Computed values

- Sr2InPuO6 [P21/c]: r2SCAN+U average Bader charge of Sr 1.62 e, average Bader charge of In 1.96 e, average Bader charge of Pu 2.56 e, average Bader charge of O -1.29 e
- Ba3Sn4Ge2 [C2/m]: r2SCAN average Bader charge of Ba 1.23 e, average Bader charge of Sn -0.53 e, average Bader charge of Ge -0.79 e
- TlCuUTe3 [Cmcm]: r2SCAN+rVV10 average Bader charge of Tl 0.53 e, average Bader charge of Cu 0.14 e, average Bader charge of U 1.74 e, average Bader charge of Te -0.80 e
- Pd8SbP2 [C2/m]: r2SCAN average Bader charge of Pd -0.09 e, average Bader charge of Sb 0.55 e, average Bader charge of P 0.08 e
- MgZnSnF6 [P312]: r2SCAN average Bader charge of Mg 1.79 e, average Bader charge of Zn 1.51 e, average Bader charge of Sn 1.71 e, average Bader charge of F -0.83 e
- BaIn2Ga2 [I4/mmm]: r2SCAN average Bader charge of Ba 1.26 e, average Bader charge of In -0.29 e, average Bader charge of Ga -0.35 e
- Mn4FeCo10Si5 [R-3m]: r2SCAN average Bader charge of Mn 0.62 e, average Bader charge of Fe 0.47 e, average Bader charge of Co -0.36 e, average Bader charge of Si 0.13 e
- Ba3CaAm2O9 [P-3m1]: r2SCAN average Bader charge of Ba 1.60 e, average Bader charge of Ca 1.56 e, average Bader charge of Am 2.39 e, average Bader charge of O -1.24 e
- Ge3Si2O(PO4)6 [P-31c]: r2SCAN average Bader charge of Ge 2.74 e, average Bader charge of Si 3.37 e, average Bader charge of P 3.93 e, average Bader charge of O -1.54 e
- Na4BrCl3 [Pm-3m]: r2SCAN average Bader charge of Na 0.88 e, average Bader charge of Br -0.86 e, average Bader charge of Cl -0.89 e
- MgZrS3 [P21/m]: r2SCAN average Bader charge of Mg 1.70 e, average Bader charge of Zr 2.20 e, average Bader charge of S -1.30 e
- AcCuTh2N4 [Cmcm]: r2SCAN average Bader charge of Cu 0.38 e, average Bader charge of Ac 2.00 e, average Bader charge of Th 2.33 e, average Bader charge of N -1.76 e
- MnRhPtZn [F-43m]: r2SCAN average Bader charge of Mn 0.96 e, average Bader charge of Rh -0.50 e, average Bader charge of Pt -0.99 e, average Bader charge of Zn 0.53 e
- Rb2KYBr6 [P21/c]: r2SCAN+rVV10 average Bader charge of Rb 0.86 e, average Bader charge of K 0.84 e, average Bader charge of Y 2.10 e, average Bader charge of Br -0.78 e
- Ti6PtBi2 [P-62m]: r2SCAN average Bader charge of Ti 1.06 e, average Bader charge of Pt -2.86 e, average Bader charge of Bi -1.75 e
- FeNi4Al5 [P4/mmm]: r2SCAN average Bader charge of Fe -1.36 e, average Bader charge of Ni -1.90 e, average Bader charge of Al 1.79 e
- BiCoPaO5 [C2/c]: r2SCAN+U average Bader charge of Bi 1.97 e, average Bader charge of Co 1.35 e, average Bader charge of Pa 2.95 e, average Bader charge of O -1.25 e
- Ca2Mg(BO3)2 [R-3m]: r2SCAN average Bader charge of Ca 1.63 e, average Bader charge of Mg 1.77 e, average Bader charge of B 2.40 e, average Bader charge of O -1.64 e
- Mg2ZnAl [Pmmm]: r2SCAN average Bader charge of Mg 1.49 e, average Bader charge of Zn -1.53 e, average Bader charge of Al -1.45 e
- Pt5Ag6 [C2/m]: r2SCAN average Bader charge of Pt -0.25 e, average Bader charge of Ag 0.21 e
- Eu8(CN)(CN2)3I9 [P3m1]: r2SCAN+rVV10 average Bader charge of Eu 1.55 e, average Bader charge of C 1.47 e, average Bader charge of N -1.65 e, average Bader charge of I -0.75 e
- K3SiF7 [P4/mbm]: r2SCAN average Bader charge of K 0.91 e, average Bader charge of Si 3.41 e, average Bader charge of F -0.88 e
- Ir2O5 [C2/c]: r2SCAN average Bader charge of Ir 2.05 e, average Bader charge of O -0.82 e
- SrInSn [P-6m2]: r2SCAN average Bader charge of Sr 1.38 e, average Bader charge of In -0.49 e, average Bader charge of Sn -0.89 e
- Y2Cu2O5 [C2/m]: r2SCAN+U average Bader charge of Y 2.24 e, average Bader charge of Cu 1.06 e, average Bader charge of O -1.32 e
- Tl2HgAuCl6 [C2/m]: r2SCAN+rVV10 average Bader charge of Tl 0.78 e, average Bader charge of Hg 0.88 e, average Bader charge of Au 0.69 e, average Bader charge of Cl -0.52 e
- Li3PrSe3 [R-3]: r2SCAN average Bader charge of Li 0.88 e, average Bader charge of Pr 1.90 e, average Bader charge of Se -1.52 e
- V12Si3P [Pmmm]: r2SCAN average Bader charge of V 0.51 e, average Bader charge of Si -1.48 e, average Bader charge of P -1.67 e
- GaSnSbO6 [P-31c]: r2SCAN average Bader charge of Ga 2.03 e, average Bader charge of Sn 2.64 e, average Bader charge of Sb 3.09 e, average Bader charge of O -1.29 e
- LaIr2Sn2 [P21/m]: r2SCAN average Bader charge of La 1.64 e, average Bader charge of Ir -1.29 e, average Bader charge of Sn 0.47 e
- CH8N10 [P-1]: r2SCAN+rVV10 average Bader charge of C 1.81 e, average Bader charge of H 0.46 e, average Bader charge of N -0.55 e
- GaPTeSe3 [P1]: r2SCAN+rVV10 average Bader charge of Ga 0.94 e, average Bader charge of P 0.32 e, average Bader charge of Te -0.04 e, average Bader charge of Se -0.41 e